Simulation summary

We ran PBE0-D3(BJ) on the gas-phase reaction InMe2(OiPr) → InMe(OiPr) + Me and found that its In-C distance to the leaving ligand in the reactant is 2.145 Å, its total Wiberg-Mayer bond order to the leaving ligand is 0.85, its relaxed force constant of the bond that breaks is 192 N/m, its Bader charge on the leaving ligand in the reactant is -0.36 e and its electronic dissociation energy to unrelaxed fragments is 299 kJ/mol.
We ran PBE0-D3(BJ) on gaseous AsMe2(nPr) and found that its dipole moment is 0.95 D, its HOMO energy is -6.48 eV, its theoretical HOMO-LUMO gap is 6.32 eV, its zero-point energy is 441.0 kJ/mol, its standard entropy at 298 K is 407 J/(mol K) and its harmonic wavenumber of the strongest infrared band is 3116 cm-1.
We ran harmonic transition-state theory on RPBE//rev-vdW-DF2 on the reaction Al(C2H5)2(Cp)* → Al(C2H5)(Cp)* + C2H5* on Al-terminated γ-TiAl(110) (remark: no saddle was found on the path) and found that its log10 of the backward rate constant in s⁻¹ (300 °C, per site at unit coverages) is 8.4 and its log10 of the reaction probability per collision from the gas (300 °C) is -8.9.
We ran HSE06-D3//r2SCAN+rVV10 on Hf(NEt2)4 adsorbed on amorphous SiO2 with 4.1 OH per nm² (adsorbed without dissociation, 0.34/nm²) (remark: the same calculation in r2SCAN+rVV10 missed its lab check; one small patch, and a learned potential made the glass; the surface is metastable, as it has a lower form; at best metastable, as a reacted form is lower in r2SCAN+rVV10) and found that its adsorption energy (negative if bound) is -1.35 eV.
When P on Si's site next to a vacancy of N in beta-Si3N4 (P63/m) (charge -1, spin 1/2, on the N site with 3 Si at a mean 1.74 Å, about C1 symmetry, nucleus: Si with 4 N at 1.73 to 1.74 Å, 3.14 Å from the atom with the most spin) is calculated with PBEsol on HSE06 geometries (remark: this charge is never the stable one), the net spin on the atom (in its Voronoi cell) is 0.011 electrons.
When the reaction HCOOH* → HCOO* + H* on Ir(111) precovered with 11.6 F per nm² (1.03 nm² cell) is calculated with harmonic transition-state theory on RPBE//rev-vdW-DF2 (remark: the barrier may be too high, as the path starts above the reactants' lowest state; any barrier to entering the layer is left out), the log10 of the reaction probability per collision from the gas (300 °C, if the layer doesn't block it) is -7.6.
We ran r2SCAN on an O atom (bonded to 1 In and 3 Zn at 2.00 to 2.06 Å) in amorphous In-Zn oxide (In:Zn = 1:1) (defect-free, quenched sample 3) (remark: such values missed their lab check; a learned potential made the glass) and found that its quadrupole coupling C_Q of ¹⁷O is -2.49 MHz and its field-gradient asymmetry η is 0.41.
When HI adsorbed on the W (110) facet is calculated with detailed balance with unit sticking on RPBE//rev-vdW-DF2 (remark: the same calculation in rev-vdW-DF2 missed its lab check on binding energies), the log10 of the desorption rate constant in s⁻¹ (200 °C) is 12.8, the log10 of the desorption rate constant in s⁻¹ (300 °C) is 13.1 and the log10 of the desorption rate constant in s⁻¹ (400 °C) is 13.4.
We ran DD-r2SCAN on Cu on Si's site in diamond cubic Si (Fd-3m) (net spin 1 μB at charge 0 and 0 μB at charge -1) (remark: the spin is unsure; a lower electronic state was found; such values missed their lab check) and found that its relaxation energy (charge 0, from the geometry of charge -1) is 0.11 eV, its Huang Rhys factor (charge 0, from the geometry of charge -1) is 8.1, its effective phonon energy (charge 0, along the 0/-1 configuration coordinate) is 13 meV, its relaxation energy (charge -1, from the geometry of charge 0) is 0.24 eV, its Huang Rhys factor (charge -1, from the geometry of charge 0) is 13 and its effective phonon energy (charge -1, along the 0/-1 configuration coordinate) is 18 meV.
When SiH2F adsorbed on the Mo (111) facet is calculated with r2SCAN+rVV10//rev-vdW-DF2 (remark: the same calculation in rev-vdW-DF2 missed its lab check), the formation energy (against HF(g), SiH4(g) and H2(g)) is -4.02 eV.
When the 180° wall between polar domains on the (10-10) plane of wurtzite Al0.750Gd0.250N (zigzag-type IDB*, one random solid-solution snapshot, N = 216 sites) is calculated with HSE06 on r2SCAN+rVV10 geometries (remark: not checked against measurements), the wall energy is 106 mJ/m² and the mean barrier for the wall to move one step, held flat is 437 mJ/m².
We ran scalar-relativistic CCSD(T) on an isolated Br⁰–Cd⁰ atom pair (zero of energy at infinitely separated atoms, lowest electronic state obtained) (remark: not checked against measurements) and found that its interaction energy (1.6 Å apart) is 13.62 eV, its interaction energy (1.8 Å apart) is 4.687 eV, its interaction energy (2 Å apart) is 0.694 eV, its interaction energy (2.2 Å apart) is -0.935 eV and its interaction energy (2.4 Å apart) is -1.437 eV.